| compound | case | theory | remark | result |
|---|---|---|---|---|
| bare (110) face of molybdenum | reaction MoCl5 → MoCl4* + Cl* at a full inhibitor layer of trimethylamine (bound by NMe3 → C3H8N* + ½ H2; 3.3 per nm²), less one molecule per cell,, supercell area 1.54 nm², p_gas = 10 Pa | transition-state theory on rev-vdW-DF2//r2SCAN+rVV10 | not checked against measurements; from a constrained structure, not a true saddle; other bonds change too; with estimated vibrations | log10 of the net rate per site in s⁻¹, ignoring competing reactions (250 °C) 4.1; log10 of the net rate per site in s⁻¹, ignoring competing reactions (400 °C) 4.1; log10 of the net rate per site in s⁻¹, ignoring competing reactions (550 °C) 4.0 |
| amorphous SiO2 with 4.1 OH/nm² | reaction O-H* + Ta(NMe2)5 → O-Ta(NMe2)4* + HNMe2 (Ta(NMe2)5 = pentakis(dimethylamido)tantalum), supercell area 1.45 nm², p_gas = 10 Pa | transition-state theory on r2SCAN+rVV10 | this method missed its lab check on sticking probabilities; a lower path may exist; one patch of a glass that a learned potential made; the slab has a lower form | log10 of the net rate per site in s⁻¹, ignoring competing reactions (150 °C) 4.1; log10 of the net rate per site in s⁻¹, ignoring competing reactions (250 °C) 4.1; log10 of the net rate per site in s⁻¹, ignoring competing reactions (350 °C) 4.0; log10 of the net rate per site in s⁻¹, ignoring competing reactions (450 °C) 4.0 |
| NiAl(110) (clean surface) | reaction MoCl5 → MoCl4* + Cl* at a full inhibitor layer of aniline (bound by aniline → C6H6N* + ½ H2; 4.3 per nm²), supercell area 0.92 nm², p_gas = 10 Pa | transition-state theory on r2SCAN+rVV10 | not checked against measurements; from a constrained structure, not a true saddle; the adsorbed precursor is ionized, so this holds only at about one per cell; the inhibitors move aside, over an unknown barrier; the product can fall back, so it assumes a further step that takes 1 s; the top may be a constrained point on the way into the layer; with estimated vibrations | log10 of the net rate per site in s⁻¹, ignoring competing reactions (250 °C) -12.1; log10 of the net rate per site in s⁻¹, ignoring competing reactions (400 °C) -9.5; log10 of the net rate per site in s⁻¹, ignoring competing reactions (550 °C) -9.4 |
| bare (111) face of copper | reaction Hf(NMe2)4 → Hf(NMe2)3* + NMe2* (Hf(NMe2)4 = tetrakis(dimethylamido)hafnium) at a full inhibitor layer of pyrrole (bound by pyrrole → C4H4N* + ½ H2; 4.0 per nm²), less one molecule per cell,, supercell area 1.48 nm², p_gas = 10 Pa | transition-state theory on r2SCAN+rVV10 | not checked against measurements; from a constrained structure, not a true saddle; the inhibitors move aside, over an unknown barrier; the product can fall back, so it assumes a further step that takes 1 s; with estimated vibrations | log10 of the net rate per site in s⁻¹, ignoring competing reactions (150 °C) -2.8; log10 of the net rate per site in s⁻¹, ignoring competing reactions (250 °C) -5.8; log10 of the net rate per site in s⁻¹, ignoring competing reactions (350 °C) -7.8 |
| bare (0001) face of ruthenium | reaction Ru(C6H6)(chd) → C12H13Ru* + H* (by C-H scission; Ru(C6H6)(chd) = (benzene)(1,3-cyclohexadiene)ruthenium) at a full inhibitor layer of acetic acid (bound by AcOH → C2H3O2* + ½ H2; 7.6 per nm²), less one molecule per cell,, supercell area 1.57 nm², p_gas = 10 Pa | transition-state theory on optB88-vdW//r2SCAN+rVV10 | not checked against measurements; assumes that the H is carried off; with estimated vibrations | log10 of the net rate per site in s⁻¹, ignoring competing reactions (150 °C) -22.4; log10 of the net rate per site in s⁻¹, ignoring competing reactions (250 °C) -18.4; log10 of the net rate per site in s⁻¹, ignoring competing reactions (350 °C) -15.6 |
| β-Si3N4(0001) with Si-H and NH surface densities of 6.0 and 6.0 nm⁻² | reaction Si-H* + SiMe3(NMe2) → Si-SiMe3* + HNMe2 (SiMe3(NMe2) = (dimethylamino)trimethylsilane), supercell area 1.50 nm², p_gas = 10 Pa | transition-state theory on ωB97M-V//r2SCAN+rVV10 | r2SCAN+rVV10 missed its lab check on sticking probabilities; with estimated vibrations | log10 of the net rate per site in s⁻¹, ignoring competing reactions (150 °C) -27.7; log10 of the net rate per site in s⁻¹, ignoring competing reactions (250 °C) -23.3; log10 of the net rate per site in s⁻¹, ignoring competing reactions (350 °C) -20.4; log10 of the net rate per site in s⁻¹, ignoring competing reactions (450 °C) -18.2 |
| bare (110) face of tungsten | reaction Mo(PhEt)2 → C16H19Mo* + H* (by C-H scission; Mo(PhEt)2 = bis(ethylbenzene)molybdenum) at a full inhibitor layer of butanal (bound by butanal → C4H7O* + ½ H2; 4.0 per nm²), less one molecule per cell,, supercell area 1.48 nm², p_gas = 10 Pa | transition-state theory on rev-vdW-DF2//r2SCAN+rVV10 | not checked against measurements; assumes that the H is carried off; with estimated vibrations | log10 of the net rate per site in s⁻¹, ignoring competing reactions (150 °C) 2.6; log10 of the net rate per site in s⁻¹, ignoring competing reactions (250 °C) 1.5; log10 of the net rate per site in s⁻¹, ignoring competing reactions (350 °C) 0.9 |
| TiN(100) (clean surface) | reaction RuO4 → RuO3* + O* at a full inhibitor layer of HCOOH (bound by HCOOH → CHO2* + ½ H2; 5.6 per nm²), supercell area 1.78 nm², p_gas = 10 Pa | transition-state theory on rev-vdW-DF2//r2SCAN+rVV10 | not checked against measurements; a product has no bond to the surface, and might desorb; its electronic state is in doubt; the adsorbed precursor is ionized, so this holds only at about one per cell; the product can fall back, so it assumes a further step that takes 1 s; with estimated vibrations | log10 of the net rate per site in s⁻¹, ignoring competing reactions (150 °C) -16.0; log10 of the net rate per site in s⁻¹, ignoring competing reactions (250 °C) -15.4; log10 of the net rate per site in s⁻¹, ignoring competing reactions (350 °C) -15.0 |
| Cu2O(100) with 5.6×10¹⁴ cm⁻² bridging OH (copper native oxide model) | reaction Hf(OiPr)4 → Hf(OiPr)3* + OiPr* (with further changes of bonds; Hf(OiPr)4 = tetraisopropoxohafnium), supercell area 1.43 nm², p_gas = 10 Pa | transition-state theory on optB88-vdW//r2SCAN+rVV10 | r2SCAN+rVV10 missed its lab check on sticking probabilities; a lower path may exist; crowded by its periodic images; includes a rearrangement of the surface; other bonds change too; the product can fall back, so it assumes a further step that takes 1 s; with estimated vibrations | log10 of the net rate per site in s⁻¹, ignoring competing reactions (150 °C) 0.8; log10 of the net rate per site in s⁻¹, ignoring competing reactions (250 °C) -1.0; log10 of the net rate per site in s⁻¹, ignoring competing reactions (350 °C) -3.7; log10 of the net rate per site in s⁻¹, ignoring competing reactions (450 °C) -5.6 |
| amorphous HfO2 with 6.7 OH per nm² | reaction O-H* + Hf(NEtMe)4 → O-Hf(NEtMe)3* + HNEtMe (Hf(NEtMe)4 = tetrakis(ethylmethylamido)hafnium) at a full inhibitor layer of acetic acid (bound by AcOH + OH* → C2H3O2* + H2O; 6.7 per nm²), less one molecule per cell,, 1.19 nm² cell, gas at 10 Pa | transition-state theory on HSE06-D3(BJ)//r2SCAN+rVV10 | not checked against measurements; a surface atom is drawn up, over an unknown barrier; crowded by its periodic images; from a constrained structure, not a true saddle; one patch of a glass that a learned potential made; the separated products may be too high; the true top may be higher; with estimated vibrations | log10 of the net rate per site in s⁻¹, ignoring competing reactions (150 °C) -9.5; log10 of the net rate per site in s⁻¹, ignoring competing reactions (250 °C) -9.1; log10 of the net rate per site in s⁻¹, ignoring competing reactions (350 °C) -8.8 |
| amorphous Al2O3 with 7.2 OH/nm² | reaction [C2H5O]* + HfCl4 → Cl* + [C2H5O]HfCl3 at a full inhibitor layer of ethanol (bound by EtOH + OH* → C2H5O* + H2O; 5.4 per nm²), less one molecule per cell,, supercell area 1.11 nm², p_gas = 10 Pa | transition-state theory on r2SCAN+rVV10 | not checked against measurements; from a constrained structure, not a true saddle; one patch of a glass that a learned potential made; the products lie above the transition state; the slab has a lower form; with estimated vibrations | log10 of the net rate per site in s⁻¹, ignoring competing reactions (150 °C) -0.5; log10 of the net rate per site in s⁻¹, ignoring competing reactions (250 °C) 2.4; log10 of the net rate per site in s⁻¹, ignoring competing reactions (350 °C) 2.5 |
| amorphous Ta2O5 with 4.7 OH/nm² | reaction HfCp(OMe)3 → HfC8H14O3(H)* (in which the surface's O-H bond parts, with what it took from the surface in brackets; HfCp(OMe)3 = (cyclopentadienyl)trimethoxohafnium), supercell area 1.27 nm², p_gas = 10 Pa | transition-state theory on rev-vdW-DF2//r2SCAN+rVV10 | this method missed its lab check on sticking probabilities; from a constrained structure, not a true saddle; includes a rearrangement of the surface; one patch of a glass that a learned potential made; the product can fall back, so it assumes a further step that takes 1 s; the slab has a lower form; with estimated vibrations | log10 of the net rate per site in s⁻¹, ignoring competing reactions (150 °C) 3.1; log10 of the net rate per site in s⁻¹, ignoring competing reactions (250 °C) -1.1; log10 of the net rate per site in s⁻¹, ignoring competing reactions (350 °C) -4.1; log10 of the net rate per site in s⁻¹, ignoring competing reactions (450 °C) -6.2 |
| hydroxylated (-111) surface of monoclinic ZrO2, with 4.5 bridging OH groups per nm² | reaction Hf(MeCp)2Me(OMe) → Hf(MeCp)2(OMe)* + Me* (Hf(MeCp)2Me(OMe) = methoxo(methyl)bis(methylcyclopentadienyl)hafnium), supercell area 1.33 nm², p_gas = 10 Pa | transition-state theory on rev-vdW-DF2//r2SCAN+rVV10 | this method missed its lab check on sticking probabilities; includes a rearrangement of the surface; the product can fall back, so it assumes a further step that takes 1 s; with estimated vibrations | log10 of the net rate per site in s⁻¹, ignoring competing reactions (150 °C) -4.8; log10 of the net rate per site in s⁻¹, ignoring competing reactions (250 °C) -7.2; log10 of the net rate per site in s⁻¹, ignoring competing reactions (350 °C) -8.8; log10 of the net rate per site in s⁻¹, ignoring competing reactions (450 °C) -9.9 |
| a-WO3 surface (4.1 OH nm⁻²) representing the native oxide of tungsten | reaction [C2H3O2]* + HfCl4 → Cl* + [C2H3O2]HfCl3 at a full inhibitor layer of acetic acid (bound by AcOH + OH* → C2H3O2* + H2O; 3.4 per nm²), supercell area 1.46 nm², p_gas = 10 Pa | transition-state theory on r2SCAN+rVV10 | not checked against measurements; an unconfirmed saddle; one patch of a glass that a learned potential made; with estimated vibrations | log10 of the net rate per site in s⁻¹, ignoring competing reactions (150 °C) -11.7; log10 of the net rate per site in s⁻¹, ignoring competing reactions (250 °C) -7.8; log10 of the net rate per site in s⁻¹, ignoring competing reactions (350 °C) -6.7 |
| AlN(0001) fully covered by NH2 and NH3 in a 3:1 ratio, one per top Al site | reaction BuPO3H2 → PC4H10O3* + H* (BuPO3H2 = butylphosphonic acid), supercell area 1.00 nm², p_gas = 10 Pa | transition-state theory on rev-vdW-DF2//r2SCAN+rVV10 | this method missed its lab check on sticking probabilities; no saddle was found; the polar slab has an unscreened field; the product can fall back, so it assumes a further step that takes 1 s | log10 of the net rate per site in s⁻¹, ignoring competing reactions (150 °C) 0.2; log10 of the net rate per site in s⁻¹, ignoring competing reactions (250 °C) -2.8; log10 of the net rate per site in s⁻¹, ignoring competing reactions (350 °C) -4.9; log10 of the net rate per site in s⁻¹, ignoring competing reactions (450 °C) -6.4 |
| silicon (100) surface, 2×1 dimer reconstruction, with one hydrogen atom on each dimer atom | reaction [C4H9O3P]H* + Hf(NMe2)4 → [C4H9O3P]Hf(NMe2)3* + HNMe2 (Hf(NMe2)4 = tetrakis(dimethylamido)hafnium) at a full inhibitor layer of butylphosphonic acid (bound by BuPO3H2 + H* → PC4H10O3* + H2; 5.1 per nm²), less one molecule per cell,, supercell area 1.18 nm², p_gas = 10 Pa | transition-state theory on r2SCAN+rVV10 | not checked against measurements; with estimated vibrations | log10 of the net rate per site in s⁻¹, ignoring competing reactions (150 °C) -13.2; log10 of the net rate per site in s⁻¹, ignoring competing reactions (250 °C) -11.9; log10 of the net rate per site in s⁻¹, ignoring competing reactions (350 °C) -10.9 |